Computed values

Crystal  Case  Method  Remark  Result
H_i near the a-SiO₂/a-InGaZnO₄ interface  z = 5.7 Å into a-SiO₂ (z = 0 at interface 1), nearest bonded atoms 1 O at q = +1 and 1 Si at q = -1, ε_F = ε_VBM of a-InGaZnO₄, μ set by molecular H₂  HISS  one site in one model; includes a wider rearrangement of the stack; its depth differs with its charge; not checked against measurements  E^f (q = -1) 5.04 eV
rutile TiO2 with 1 Al for Ti and 1 interstitial H in 8 formula units  lowest arrangement found, (101) film clamped to the lattice of IrO2, space group P1  LDA  not checked against measurements; for one orientation of the dopants  total-energy difference (strained minus stress-free cell) 6.7 meV per formula unit; mean biaxial stress (negative if compressive) -1.8 GPa; in-plane misfit strain from the basal lattice constant (tensile positive) -2.19 %; ε_in-plane imposed through lattice constant c (tensile strain positive) 7.76 %
Ge(100)-(2×1), with one H on each dimer atom  band of the Ge-H stretch of GeH bonded to three Ge (2 modes per cell) at the reacting site after the step Ge-H* + MoO2Cl2 → Ge-MoO2Cl* + HCl, 1.3 nm² cell  PBEsol  the product may have lower forms  intensity-weighted centroid of the harmonic frequencies 2014 cm^-1
the Pt adatom on Si-terminated I4/mmm Pt2Si(110)  ideal cut, lowest-energy termination  RPBE + transition-state theory with r2SCAN vibrations  the same calculation in r2SCAN missed its lab check on pure metals' adatoms  base-10 logarithm of the defect diffusion coefficient (cm²/s) across [1̄10] at 300 °C -5.8; log10 of the surface diffusion coefficient for mass transport times layer thickness, δD_s in cm³/s, at 100 °C across [1̄10] for the stoichiometric crystal -21.9; log10 of the surface diffusion coefficient for mass transport times layer thickness, δD_s in cm³/s, at 300 °C across [1̄10] for the stoichiometric crystal -17.8; log10 of the surface diffusion coefficient for mass transport times layer thickness, δD_s in cm³/s, at 400 °C across [1̄10] for the stoichiometric crystal -16.6